Simulation summary

ordered Ga₀.₄Al₀.₆N in R3m, -3.6% isotropic strain within the (0001) plane by r2SCAN meta-GGA → lowest optical phonon at the zone centre (negative if imaginary) 97.44 cm⁻¹, mean lattice thermal conductivity at 300 K 167.2 W/(m K), lattice thermal conductivity across the c axis at 300 K 203.7 W/(m K), mean lattice thermal conductivity at 300 K with a single isotope of each element 181.8 W/(m K)
cassiterite (SnO₂), -0.75% isotropic strain within the (100) plane by r2SCAN meta-GGA → lowest optical phonon at the zone centre (negative if imaginary) 115.9 cm⁻¹
MgHg₄Se₄Te in I-4m2 by MACE-MPA-0 (machine-learned potential) → lowest optical phonon at the zone centre (negative if imaginary) 19.76 cm⁻¹
InPb in P4/mmm by HISS → lowest optical phonon at the zone centre (negative if imaginary) 50.67 cm⁻¹
ordered AlP₀.₄Sb₀.₆ in I-4m2 by r2SCAN meta-GGA → lowest optical phonon at the zone centre (negative if imaginary) 60.63 cm⁻¹
CdZn₅S₄Se₂ in P3m1, [11-20]–[1-100] shear strain: +3.38% by PET-MAD-S 1.6 (machine-learned potential) → lowest optical phonon at the zone centre (negative if imaginary) 26.97 cm⁻¹
Co₅Al₄Si in P4/mmm by HSE06 hybrid DFT (remark: doubtful) → lowest optical phonon at the zone centre (negative if imaginary) 101.3 cm⁻¹
HgZn2S3 in R3m by DFT (PBEsol) → lowest optical phonon at the zone centre (negative if imaginary) 31.64 cm⁻¹
ZnIn2SiO6 in R-3 by DFT (PBEsol) → lowest optical phonon at the zone centre (negative if imaginary) 106.9 cm⁻¹, mean electronic relative permittivity 4.747, mean lattice thermal conductivity at 300 K 3.323 W/(m K), lattice thermal conductivity across the c axis at 300 K 3.242 W/(m K), lattice thermal conductivity along the c axis at 300 K 3.486 W/(m K), mean lattice thermal conductivity at 300 K with a single isotope of each element 3.330 W/(m K)
Ta2NbV3Mn6 in Cmmm by DFT (PBEsol) → lowest optical phonon at the zone centre (negative if imaginary) 113.6 cm⁻¹
W2IrNi in P4/mmm by HSE06 hybrid DFT → lowest optical phonon at the zone centre (negative if imaginary) 122.8 cm⁻¹
KHBr₂ in R-3m by r2SCAN meta-GGA → lowest optical phonon at the zone centre (negative if imaginary) 54.83 cm⁻¹